Calculated properties

HSE06 on r²SCAN geometries run on amorphous InGaZnO4 (cooled at 3 K/ps), Zn atom (bonded to 4 O; 3.47 Å from the defect) at interstitial H (charge -1; as H on metal; nearest metals Zn at 1.7 Å, In at 1.8 Å, In at 2.8 Å, Ga at 3.3 Å and Zn at 3.5 Å) (remark: such values missed their lab check; a learned potential made the glass; usually not the lowest form at this charge) finished: zinc-67 quadrupolar coupling C_Q = 10.4 MHz
LAK on r²SCAN geometries run on amorphous oxide with a metal composition of In:Ga:Zn = 1:2:1, Zn atom (bonded to 4 O; 3.41 Å from the defect) at an O vacancy (charge +2; the missing O was bonded to 1 In and 2 Ga; nearest metals In at 1.8 Å, Ga at 2.1 Å, Ga at 2.9 Å, Zn at 3.2 Å and Ga at 3.3 Å) (remark: such values missed their lab check; a learned potential made the glass) finished: zinc-67 quadrupolar coupling C_Q = 17.1 MHz
r²SCAN run on amorphous indium zinc oxide with an atomic In:Zn ratio of 1:3, Zn atom (bonded to 4 O; 3.50 Å from the defect) at an O vacancy (charge 0; the missing O was bonded to 2 In and 2 Zn; nearest metals Zn at 1.6 Å, Zn at 1.8 Å, In at 1.9 Å, In at 2.8 Å and Zn at 2.9 Å) (remark: such values missed their lab check; a learned potential made the glass) finished: zinc-67 quadrupolar coupling C_Q = 22.7 MHz, EFG asymmetry parameter η = 0.48
LAK on r²SCAN geometries run on amorphous oxide with a metal composition of In:Ga:Zn = 1:3:6, Zn atom (bonded to 4 O at 1.92 to 2.07 Å), defect-free, quenched sample 4 (remark: such values missed their lab check; a learned potential made the glass) finished: zinc-67 quadrupolar coupling C_Q = 19.1 MHz
LAK on r²SCAN geometries run on amorphous In-Ga-Zn oxide (In:Ga:Zn = 1:3:2), Zn atom (bonded to 5 O; 3.94 Å from the defect) at an O vacancy holding one H (charge +1; as H on metal; the missing O was bonded to 3 Ga; nearest metals Ga at 1.7 Å, Ga at 1.9 Å, Ga at 2.0 Å, Zn at 3.5 Å and Zn at 3.5 Å) (remark: such values missed their lab check; a learned potential made the glass) finished: zinc-67 quadrupolar coupling C_Q = -12.1 MHz
LAK on r²SCAN geometries run on amorphous oxide with a metal composition of In:Ga:Zn = 3:1:2, Zn atom (bonded to 4 O; 3.64 Å from the defect) at interstitial H (charge -1; as H on metal; nearest metals In at 1.7 Å, Ga at 1.9 Å, Zn at 2.9 Å, Ga at 3.0 Å and Ga at 3.2 Å) (remark: such values missed their lab check; a learned potential made the glass; usually not the lowest form at this charge) finished: zinc-67 quadrupolar coupling C_Q = 17.1 MHz
HSE06 on r²SCAN geometries run on amorphous In-Zn oxide (In:Zn = 1:1), Zn atom (bonded to 4 O; 3.67 Å from the defect) at an O vacancy (charge 0; the missing O was bonded to 2 In and 1 Zn; nearest metals Zn at 1.7 Å, In at 1.7 Å, In at 2.1 Å, In at 3.2 Å and In at 3.4 Å) (remark: such values missed their lab check; a learned potential made the glass) finished: zinc-67 quadrupolar coupling C_Q = -24.0 MHz
r²SCAN run on amorphous In-Zn oxide (In:Zn = 2:1), Zn atom (bonded to 4 O; 2.74 Å from the defect) at interstitial H (charge -1; as H on metal; nearest metals Zn at 1.7 Å, In at 2.0 Å, Zn at 2.7 Å, In at 2.8 Å and In at 3.2 Å) (remark: such values missed their lab check; a learned potential made the glass; usually not the lowest form at this charge) finished: zinc-67 quadrupolar coupling C_Q = 32.7 MHz, EFG asymmetry parameter η = 0.56
LAK on r²SCAN geometries run on amorphous oxide with a metal composition of In:Ga:Zn = 2:2:1, Zn atom (bonded to 4 O; 3.41 Å from the defect) at interstitial H (charge +1; as a hydroxyl; nearest metals Ga at 2.4 Å, In at 2.5 Å, Ga at 2.7 Å, Ga at 2.8 Å and In at 3.2 Å) (remark: such values missed their lab check; a learned potential made the glass) finished: zinc-67 quadrupolar coupling C_Q = 23.1 MHz
LAK on r²SCAN geometries run on amorphous oxide with a metal composition of In:Ga:Zn = 5:1:6, Zn atom (bonded to 4 O; 3.78 Å from the defect) at interstitial H (charge -1; as a hydroxyl; nearest metals Zn at 2.3 Å, In at 2.6 Å, In at 2.8 Å, Zn at 2.9 Å and In at 2.9 Å) (remark: such values missed their lab check; a learned potential made the glass; it may ionize in a larger cell; metals trap two of the electrons, and in HSE06 such forms are almost never as stable as charge +1; the sign means little, as η is near 1) finished: zinc-67 quadrupolar coupling C_Q = 12.3 MHz
HSE06 on r²SCAN geometries run on amorphous gallium zinc oxide with an atomic Ga:Zn ratio of 1:2, Zn atom (bonded to 4 O and 1 H; to 4 O without the defect; 2.23 Å from the defect) at interstitial H (charge -1; as H on metal; nearest metals Ga at 1.5 Å, Zn at 2.2 Å, Zn at 2.3 Å, Zn at 2.9 Å and Zn at 3.4 Å) (remark: such values missed their lab check; a learned potential made the glass; usually not the lowest form at this charge) finished: zinc-67 quadrupolar coupling C_Q = -28.5 MHz
HSE06 on r²SCAN geometries run on amorphous Ga-Zn oxide (Ga:Zn = 1:5), Zn atom (bonded to 4 O; 3.54 Å from the defect) at an O vacancy holding one H (charge +1; as H on metal; the missing O was bonded to 1 Ga and 3 Zn; nearest metals Zn at 1.5 Å, Zn at 2.1 Å, Zn at 2.1 Å, Ga at 2.4 Å and Zn at 3.4 Å) (remark: such values missed their lab check; a learned potential made the glass) finished: zinc-67 quadrupolar coupling C_Q = 20.5 MHz
r²SCAN run on amorphous oxide with a metal composition of In:Ga:Zn = 4:2:3, Zn atom (bonded to 4 O; 3.32 Å from the defect) at an O vacancy (charge 0; the missing O was bonded to 3 In and 1 Zn; nearest metals Zn at 1.8 Å, In at 2.1 Å, In at 2.6 Å, In at 2.7 Å and Ga at 3.1 Å) (remark: such values missed their lab check; a learned potential made the glass) finished: zinc-67 quadrupolar coupling C_Q = -15.1 MHz, EFG asymmetry parameter η = 0.57
r²SCAN run on amorphous oxide with a metal composition of In:Ga:Zn = 1:1:2, Zn atom (bonded to 4 O; to 5 O without the defect; 2.41 Å from the defect) at an O vacancy holding two H (charge +2; as one H on metal and a hydroxyl; the missing O was bonded to 1 In and 3 Zn; nearest metals Zn at 2.0 Å, Zn at 2.0 Å, In at 2.1 Å, Zn at 2.4 Å and Zn at 3.6 Å) (remark: such values missed their lab check; a learned potential made the glass) finished: zinc-67 quadrupolar coupling C_Q = 27.4 MHz, EFG asymmetry parameter η = 0.11
LAK on r²SCAN geometries run on amorphous oxide with a metal composition of In:Ga:Zn = 4:1:1, Zn atom (bonded to 5 O; 3.37 Å from the defect) at interstitial H (charge +1; as a hydroxyl; nearest metals Zn at 2.4 Å, In at 2.5 Å, In at 2.6 Å, In at 2.7 Å and In at 2.7 Å) (remark: such values missed their lab check; a learned potential made the glass) finished: zinc-67 quadrupolar coupling C_Q = 41.5 MHz
LAK on r²SCAN geometries run on amorphous oxide with a metal composition of In:Ga:Zn = 1:1:4, Zn atom (bonded to 4 O; 2.53 Å from the defect) at an O vacancy holding two H (charge +2; as one H on metal and a hydroxyl; the missing O was bonded to 1 In and 3 Zn; nearest metals Zn at 1.9 Å, Zn at 2.0 Å, Zn at 2.4 Å, In at 2.6 Å and Ga at 3.1 Å) (remark: such values missed their lab check; a learned potential made the glass) finished: zinc-67 quadrupolar coupling C_Q = -31.0 MHz